Formula & Space group & System & Method & Specific surface energy [J/m2] \\
\hline
CsAgMoS4 & I-4 & (100) surface & r²SCAN+rVV10 & 0.21 \\
η-Fe$_5$Si$_3$(10-10) & - & - & r2SCAN & 2.21 \\
Ti$_7$Hf(10-10) & #187 & - & r2SCAN & 2.15 \\
ZnPa$_2$Si$_2$(211) & #127 & - & r2SCAN & 1.56 \\